PET-OMat-S (machine-learned potential) predicts that hexagonal Mn3Se4 (P6_3/m) has an energy of formation of -0.42 eV per atom.
r2SCAN gives cubic Cr6InP (Pm-3) (on the lattice of Cr6AlP) a bulk modulus of 305 GPa.
r2SCAN predicts that monoclinic Au2CuSn4 (C2/m) (at 1 GPa) has a volume of 22.2 Å³ per atom.
PBEsol gives tetragonal Pd5Cu2Sb (I4/mmm) (remark: without LO-TO splitting) a top optical phonon of 232 cm⁻¹.
OFR2 gives cubic Zr2Pt6B (Fm-3m) (on the lattice of V2Pt6B) a density of states within about 0.2 eV of the Fermi level of 1.085 states/eV per atom.
TASK gives rhombohedral BSe (R-3m) (at 4 GPa) a theoretical smallest direct gap of 3.189 eV.
PBEsol predicts that monoclinic HfVCo2B6 (C2/m) has a volume of 8.3 Å³ per atom.
SOGGA11 gives Sr2Ag2PtO2Se2 (I4/mmm) a density of states within about 0.2 eV of the Fermi level of 0.331 states/eV per atom.
LDA gives NaPbSb (P63mc) (remark: doubtful: it relaxed to a cell whose proportions differ from the given one's by over 8%) a volume of 30.0 Å³ per atom.
r2SCAN predicts that Ca2SnO4 (Pnma) has an energy of formation of -2.63 eV per atom.
rVV10 predicts that orthorhombic CSe2 (Pbcn) has a volume of 28.6 Å³ per atom.
SCAN predicts that Zr6InSi (P-6m2) (remark: doubtful: it includes the strain energy of another functional's geometry) has an energy of formation of -0.33 eV per atom.